Computed values

Within DFT-r2SCAN, Th4Si3 in I-43d, no. 220 is found to have a density of 9.13 g/cm³, an energy above competing phases of 42 meV/atom, a cohesive energy of 6.05 eV/atom and a states at Fermi level of 0.70 per eV per atom.

Within DFT-r2SCAN, TiTaH3 in P4/nmm, no. 129 is found to have a density of 9.16 g/cm³, a cohesive energy of 4.33 eV/atom and a states at Fermi level of 0.205 per eV per atom.

Cd3W4Se8Br6 in P312, no. 149 was studied in r²SCAN+rVV10, where its density equals 6.94 g/cm³, its energy above competing phases equals 22 meV/atom and its cohesive energy equals 4.02 eV/atom.

Rb2LiYF6 in Fm-3m, no. 225 was studied in DFT-r2SCAN, where its density equals 4.08 g/cm³, its energy above competing phases equals 30 meV/atom and its cohesive energy equals 4.85 eV/atom.

Within r²SCAN+rVV10, Mg2SbI in P-3m1, no. 164 is found to have a density of 4.15 g/cm³, an energy above competing phases of 39 meV/atom and a cohesive energy of 2.70 eV/atom.

Within DFT-r2SCAN, CsHf2O3(OH)3 in R3, no. 146 is found to have a density of 5.67 g/cm³, an energy above competing phases of 72 meV/atom and a cohesive energy of 5.60 eV/atom.

ordered Sr0.5Ca0.5AgBi in P21/m, no. 11 was studied in DFT-PBEsol, where its density equals 7.74 g/cm³ and its states at Fermi level equals 0.04 per eV per atom.

Within DFT-PBEsol, CoS in P4/nmm, no. 129 is found to have a density of 4.93 g/cm³ and a states at Fermi level of 0.76 per eV per atom. As measured, CoS (P63/mmc) has a density of 5.95 g/cm³.

Within DFT-r2SCAN, Nb3P2Se5 in I4mm, no. 107 is found to have a density of 6.61 g/cm³, an energy above competing phases of 78 meV/atom and a cohesive energy of 4.66 eV/atom.

Within DFT-PBEsol, HfGeS in P4/nmm, no. 129 is found to have a density of 9.27 g/cm³ and a states at Fermi level of 0.16 per eV per atom. In experiments on it, the density is 9.09 g/cm³ (tetragonal, X-ray density).

Within DFT-PBEsol, Mo2NH in R-3m is found to have a density of 9.43 g/cm³ and a states at Fermi level of 0.43 per eV per atom.

LiSc2Tc in Fm-3m, no. 225 was studied in DFT-r2SCAN, where its density equals 4.56 g/cm³, its energy above competing phases equals 74 meV/atom, its cohesive energy equals 4.05 eV/atom and its states at Fermi level equals 0.51 per eV per atom.

Within DFT-PBEsol, LiTaO2 in R3m, no. 160 is found to have a density of 9.59 g/cm³.

PrRh2Si2 in I4/mmm was studied in DFT-r2SCAN, where its density equals 7.79 g/cm³, its energy above competing phases equals -85 meV/atom and its states at Fermi level equals 0.51 per eV per atom.

Mg3In2B2 in P-6m2 was studied in DFT-r2SCAN, where its density equals 4.57 g/cm³, its energy above competing phases equals 48 meV/atom, its cohesive energy equals 3.30 eV/atom and its states at Fermi level equals 0.25 per eV per atom.

LuCuSn in F-43m, no. 216 was studied in DFT-r2SCAN, where its density equals 9.26 g/cm³, its cohesive energy equals 4.42 eV/atom and its states at Fermi level equals 0.137 per eV per atom.